DFT results

Q: What does GLLB-SC give for an atomically thin sheet of BiNbS2Se2 (+1.5% biaxial strain in its plane)?
A: The theoretical band gap is 0.82 eV.

Task: estimate the DFT (PBEsol) result for monoclinic ordered AlP0.875As0.125 (Cm) (+1% biaxial strain in the (010) plane).
Answer: theoretical band gap 0.41 eV

Q: What does DFT (PBE) give for rhombohedral GdZnPO (R-3m) (+1% uniaxial strain along [1-100], other dimensions held)?
A: The net magnetic moment is 1.75 μB/atom.

Q: What does PET-OMat-S (machine-learned potential) give for trigonal Ge2SbAlSe5 (P3m1) (remark: doubtful: it includes the strain energy of another functional's geometry)?
A: The formation energy is -0.36 eV/atom.

Task: estimate the r2SCAN meta-GGA result for rhombohedral titanium tungsten antimonide (Ti3W3Sb2) (R32).
Answer: volume 16.7 Å³/atom

Task: estimate the PBE0@PBE result for trigonal ordered Mg0.5Cd0.5S0.5Se0.5 (P3m1) (+1.2% uniaxial strain along [11-20]).
Answer: theoretical band gap 3.33 eV

Q: What does PW91 give for orthorhombic tin zinc oxide (SnZn2O3) (Imm2)?
A: The theoretical band gap is 0.43 eV.

Task: estimate the PET-OMAD-S+D3(BJ) (machine-learned potential) result for Ga7P4Sb3 (Cm) (Cm order with 33% unlike pairs).
Answer: energy relative to the Cm order with 52% unlike pairs 2.966 meV/atom